First-principles data

CSi₅ (space group Imm2, #44) by PBEsol => heat of formation 0.12 eV atom⁻¹